DFT results

| crystal | symmetry | system | theory | result |
|---|---|---|---|---|
| Pd₃AuZn₆ | P2₁/m, #11 | - | r²SCAN | electrons per atom (filled shells, Pd 4d) 9.6; band centre from the Fermi level (filled shells, Pd 4d) -3.35 eV; electrons per atom (filled shells, Au 5d) 9.8; band centre from the Fermi level (filled shells, Au 5d) -5.26 eV; electrons per atom (filled shells, Zn 3d) 10; band centre from the Fermi level (filled shells, Zn 3d) -7.69 eV |
| V₂Ni₅Rh₂ | P1̄, #2 | - | r²SCAN | width of hyperbolic range 0.00 eV; mean interband ε2 from 800 to 2500 nm 79 |
| YCu₄Zn₈ | I4/mmm, #139 | - | r²SCAN | mean Bader basin volume (Y) 15.3 Å³; mean Bader basin volume (Cu) 13.5 Å³; mean Bader basin volume (Zn) 14.4 Å³ |
| La₆FeGa₂ | P6̄2m, #189 | - | r²SCAN | calculated band gap 0.00 eV |
| YCu₂In | P6₃/mmc, #194 | - | r²SCAN | colour CIELAB (L*) 72; colour CIELAB (a*) -3; colour CIELAB (b*) -1; colour CIELAB (C*) 3 |
| Sr₂CuZrS₅ | Cmc2₁, #36 | - | r²SCAN | calculated band gap 0.00 eV |
| Pd₂Be | I4/mmm, #139 | - | r²SCAN | mean Bader basin volume (Pd) 17.4 Å³; mean Bader basin volume (Be) 2.3 Å³ |
| cubic Ti₂C | - | - | r²SCAN | interband ε2 (0.5 eV) 40; interband ε2 (0.75 eV) 50; interband ε2 (1 eV) 50; interband ε2 (1.25 eV) 27; interband ε2 (1.5 eV) 22; interband ε2 (2 eV) 17 |
| Mg₂AuIn₂ | I4/mmm, #139 | - | r²SCAN | reflectance (450 nm) 86 %; reflectance (550 nm) 88 %; reflectance (633 nm) 89 %; reflectance (650 nm) 89 % |
| Cs2NaGeSb2 | Ibam | - | r2SCAN+rVV10 | daylight through a 10 nm film 43 %; width of hyperbolic range 0.41 eV; mean interband ε2 from 800 to 2500 nm 2.2 |
| La2Rh2Sb | Immm | - | r²SCAN | plasma frequency 3.23 eV; rms Fermi velocity 4.50 ×10⁵ m/s; resistivity times mean free path 22.7 ×10⁻¹⁶ Ω m²; lowest plasma frequency 2.11 eV; highest plasma frequency 4.54 eV; resistivity times mean free path along best axis 12.6 ×10⁻¹⁶ Ω m² |
| Pd₂Au₃In | Fddd, #70 | - | r²SCAN | nearest neighbours (Au–Au) 2.86 Å; nearest neighbours (Pd–Au) 2.87 Å; nearest neighbours (Pd–In) 2.87 Å |
| Na₃Pt₄Ge₄ | I4̄3m, #217 | - | r²SCAN | reflectance (450 nm) 47 %; reflectance (550 nm) 45 %; reflectance (633 nm) 42 %; reflectance (650 nm) 42 % |
| BaLa₂GeN₄ | Cmcm, #63 | - | HSE06 | calculated least direct gap 1.61 eV; calculated band gap with spin-orbit coupling 1.38 eV |
| Ba₂Pt₃ZnSn₄ | P4̄m2, #115 | 119Sn Mössbauer spectroscopy | r²SCAN | mean isomer shift against CaSnO3 or SnO2 1.84 mm/s |
| VIrAl₂ | Fm3̄m, #225 | - | r²SCAN | electrons per atom (filled shells, V 3d) 4.1; band centre from the Fermi level (filled shells, V 3d) -1.42 eV; electrons per atom (filled shells, Ir 5d) 8.2; band centre from the Fermi level (filled shells, Ir 5d) -3.09 eV; electrons per atom (filled shells, Al 3p) 2.2; band centre from the Fermi level (filled shells, Al 3p) -3.85 eV |